Computed values

formula  case  method  remark  result
Si(100)-(2×1), with one H on each dimer atom  reaction Si-H* + SiMe3Cl → Si-SiMe3* + HCl (ligand exchange on a hydrogen-ended surface), 1.18 nm² cell  transition-state theory on ωB97M-V//r2SCAN+rVV10  not checked against measurements  base-10 logarithm of the per-site rate (s⁻¹, per free site) of barrier crossing from the gas at 1 Torr and 100 °C -21.7; base-10 logarithm of the per-site rate (s⁻¹, per free site) of barrier crossing from the gas at 1 Torr and 200 °C -16.8; base-10 logarithm of the per-site rate (s⁻¹, per free site) of barrier crossing from the gas at 1 Torr and 300 °C -13.7; base-10 logarithm of the per-site rate (s⁻¹, per free site) of barrier crossing from the gas at 1 Torr and 400 °C -11.4; log10(k/s⁻¹) from the adsorbed state at 100 °C -15.0; log10(k/s⁻¹) from the adsorbed state at 200 °C -9.3
bare α-quartz SiO2(0001), closed by siloxane bridges  etch step (*O)4Si + H2O(g) → (*O)3Si(OH) + *OH (H2O breaking the Si-O back bond), lateral cell size: 1.44 nm²  transition-state theory on HSE06-D3(BJ)//r2SCAN+rVV10 with a ωB97M-V cluster correction  r2SCAN+rVV10 missed its lab check on barriers; a higher saddle may lie on the way  log10 reaction rate (s⁻¹ per free site, from gas, 1 Torr, 25 °C) -38.5; log10 reaction rate (s⁻¹ per free site, from gas, 1 Torr, 250 °C) -21.4; log10 reaction rate (s⁻¹ per free site, from gas, 1 Torr, 600 °C) -12.2; log10(k/s⁻¹) for barrier crossing from the adsorbed state at 25 °C -32.7; log10(k/s⁻¹) for barrier crossing from the adsorbed state at 250 °C -14.8